Within DFT-r2SCAN, an isolated I impurity in ordered Hf1.5Zr0.5C (space group R-3m, No. 166) is found to have an enthalpy of solution of I substituting for C of 3.58 eV, a C-site substitutional solution enthalpy of I at solute saturation of 5.16 eV and a misfit volume of substitutional iodine on the carbon sublattice of 19.6 Å³.